Task: estimate the GGA-PBEsol result for B2AsN (P-4m2) (+1.5% biaxial strain in the (001) plane).
Answer: volume 9.7 Å³ per atom

Q: What does HSE06 give for NaMgCuF6 (P312)?
A: The lowest zone-centre optic mode frequency (negative when imaginary) is 139.2 cm-1.

Task: estimate the WC result for ScCu3 (Fm-3m).
Answer: density of electronic states g(E) within roughly 0.2 eV on either side of the Fermi level 0.644 states/eV per atom and Fermi-surface average of v_F 5.161 10⁵ m/s

Task: estimate the SCAN result for Cs2TeN2 (R-3m).
Answer: conduction-band effective mass 1.20 m_e

Q: What does r²SCAN give for InGaB2N4 (Amm2) (+1.2% strain applied along the [010] axis)?
A: The lowest zone-centre optic mode frequency (negative when imaginary) is 62.33 cm-1, the average electronic part of the relative permittivity is 5.911 and the static refractive index n(0) averaged over directions is 2.431.

Task: estimate the PET-OMat-S (machine-learned potential) result for Hf2N2Se (P63/mmc).
Answer: Θ_D (elastic) 366.1 K

Task: estimate the CHGNet 0.3.0 (machine-learned potential) result for CaZrGeO5 (C2/c) (biaxially strained by -0.8% in the (001) plane).
Answer: volume 13.9 Å³ per atom

Q: What does mTASK give for In2BP3 (I-4m2) (-1.5% biaxial strain in the (001) plane)?
A: The theoretical band-gap energy is 1.04 eV.

Task: estimate the HSE06 result for SrMoF6 (I4/m).
Answer: max. atomic spin moment m_s 1.740 μ_B

Q: What does GGA-PBEsol give for Ag2Cu5 (I4/mmm)?
A: The incompressibility is 148 GPa.

Q: What does MACE-MPA-0 (machine-learned potential) give for La2Co3Ni (R-3m)?
A: The G_Hill is 15.63 GPa, the E_VRH is 44.68 GPa, the elastic tensor component C11 is 137.2 GPa, the elastic tensor component C12 is 105.1 GPa, the elastic tensor component C13 is 86.28 GPa and the elastic tensor component C33 is 127.5 GPa.

Task: estimate the optB86b-vdW result for SrMgHfPt2 (I-4m2).
Answer: E_form -0.83 eV/atom